Calculated properties

With r²SCAN+U, we obtain for tetragonal CrNbF6 [I4/mmm, tetragonal] a density of 3.12 g/cm³. With r²SCAN+U, we obtain for monoclinic MnVO4·H2O [C2/c, monoclinic] an energy above hull of 0.0 meV/atom and a density of 3.10 g/cm³.